Calculations on ordered GeS0.5Se0.5 [Pmm2] with revPBE yield a mean atomic volume of 23.0 Å^3/atom.